Calculated properties

Ga4Se3S (P63mc), +1.2% uniaxial strain along [1-100]; EV93; electron effective mass m* 0.20 m0